PBEsol run on IrAuCu2 (space group R3m, #160), in the unit cell of NiAuCu2 finished: average DOS within approximately ±0.2 eV of the Fermi level = 0.596 states/eV per atom, average band velocity magnitude at E_F = 4.374 10⁵ m/s
r2SCAN+SOC run on MnReIr10 (space group C2/m) finished: theoretical VBM–CBM gap = 0.00 eV
PBEsol run on Be2HF3 (space group C2, #5) finished: v_L (polycrystal) = 4.450 km s⁻¹, shear sound speed (polycrystalline) = 3.002 km s⁻¹, Debye temperature Θ_D from the average sound velocity = 426.8 K
r2SCAN run on BaNi2Si (space group Pmmn, #59) finished: electrical resistivity at 300 K = 18.5 μΩ cm